Compound & Space group & Case & Functional & Remark & Result \\
\hline
InGaSSe & P-6m2 & - & r2SCAN+D4 & - & hole eff. mass (directional harmonic avg.) 0.475 mₑ \\
NiPt$_3$Hf$_4$Ge$_4$ & R3m & lattice fixed to that of Ti$_4$Pt$_3$NiGe$_4$ & optB88-vdW & - & hole eff. mass (directional harmonic avg.) 0.479 mₑ \\
ordered Sr$_{0.5}$Ba$_{0.5}$Mg$_2$Sb$_2$ & P2/m & - & PBEsol+U & - & hole eff. mass (directional harmonic avg.) 0.217 mₑ \\
HfSiC$_2$ & P6$_3$mc & - & GGA-PBEsol & - & hole eff. mass (directional harmonic avg.) 0.479 mₑ \\
NaLaHf2O6 & P4/mmm & - & GGA-PBE & doubtful & hole eff. mass (directional harmonic avg.) 1.686 mₑ \\
TiZr$_2$GeO$_8$ & Cm & - & GLLB-SC & doubtful & hole eff. mass (directional harmonic avg.) 8.221 mₑ \\
α-Si$_3$N$_4$ & P31c & uniaxial strain ε = -0.5% along [11$\bar{2}$0] & GGA-PBEsol & doubtful & hole eff. mass (directional harmonic avg.) 1.380 mₑ \\
ordered W$_{0.25}$Mo$_{0.75}$S$_2$ & Imm2 & biaxially strained by -0.5% in the (010) plane & vdW-DF-C09 & - & hole eff. mass (directional harmonic avg.) 0.701 mₑ \\
rock-salt MgO & - & - & GLLB-SC & - & hole eff. mass (directional harmonic avg.) 0.798 mₑ \\
TiBr$_4$ & C2/c & under biaxial strain of +2.4% in the (001) plane, other dimensions fixed & GGA-PBE & doubtful & hole eff. mass (directional harmonic avg.) 1.087 mₑ \\
ZrSiO4 & P2 & on the lattice of TiSiO4 & r²SCAN & doubtful & hole eff. mass (directional harmonic avg.) 3.325 mₑ \\
GaCsF$_4$ & I$\bar{4}$m2 & - & GGA-PBEsol & - & hole eff. mass (directional harmonic avg.) 5.438 mₑ; single-crystal elastic constant C11 32.79 GPa; single-crystal elastic constant C12 9.00 GPa; single-crystal elastic constant C13 12.21 GPa; single-crystal elastic constant C33 22.63 GPa \\
CuAgCl$_2$ & P3m1 & biaxially strained by +3.6% in the (0001) plane & GFN1-xTB (tight binding) & doubtful & hole eff. mass (directional harmonic avg.) 4.856 mₑ \\
ordered Cd$_{0.25}$Mg$_{0.5}$Zn$_{0.25}$S$_{0.75}$Se$_{0.25}$ & Cm & biaxially strained by +2.4% in the (001) plane & GLLB-SC & - & hole eff. mass (directional harmonic avg.) 0.611 mₑ \\
GeSi7C8 & R3m & - & GFN1-xTB (tight binding) & - & hole eff. mass (directional harmonic avg.) 0.970 mₑ \\
AlGaO$_3$ & Pmn2$_1$ & - & GGA-PBEsol & doubtful & hole eff. mass (directional harmonic avg.) 2.380 mₑ \\
Ge2SSe & Pmn21 & - & rev-vdW-DF2 & - & hole eff. mass (directional harmonic avg.) 0.319 mₑ \\
SnSb$_2$O$_6$ & R3 & uniaxial strain ε = +1.5% along [11$\bar{2}$0] & PBE+D3(BJ) & doubtful & hole eff. mass (directional harmonic avg.) 2.389 mₑ \\
Al2SeS & P3m1 & +1.5% biaxial strain in the (0001) plane & PBE+D3(BJ) & - & hole eff. mass (directional harmonic avg.) 0.504 mₑ; strain energy 3.849 meV atom⁻¹; mean in-plane normal stress in the tension-positive convention 1.769 GPa \\
AlB$_3$N$_4$ & Pm & - & rev-vdW-DF2 & doubtful & hole eff. mass (directional harmonic avg.) 0.961 mₑ \\
ordered Hf$_{0.25}$Ti$_{0.75}$O$_2$ & C2/m & +1.6% [001] uniaxial strain, lateral dimensions fixed & GGA-PBE & - & hole eff. mass (directional harmonic avg.) 3.702 mₑ; strain energy 2.293 meV atom⁻¹; tension-positive uniaxial stress 4.070 GPa \\
ordered Ba$_{0.5}$Sr$_{0.5}$Sb$_2$O$_6$ & P2/m & - & vdW-DF2 & doubtful & hole eff. mass (directional harmonic avg.) 4.629 mₑ \\
AlPO4 & P63mc & -1.2% biaxial strain in the (0001) plane & GGA-PBE & doubtful & hole eff. mass (directional harmonic avg.) 1.671 mₑ \\
BaPbZr2O6 & Pmm2 & at 2.5 GPa & GGA-PBE & doubtful & hole eff. mass (directional harmonic avg.) 1.681 mₑ \\